DFT results

compound  symmetry  case  functional  remark  result
double perovskite La2CoPtO6  -  point defect Bi_Co, 1 in 4  hybrid DFT (HSE06)  doubtful: the run may have ended in a false, metastable or unconverged electronic or spin state  theoretical largest gap near E_F 1.576 eV; theoretical gap between the highest occupied and lowest unoccupied levels 0.000 eV
Nb2WTiO8  Cmmm, #65  (010) surface, 10.3 Å film  N12  -  D(E) averaged from about 0.2 eV below to about 0.2 eV above E_F 0.555 states/eV per atom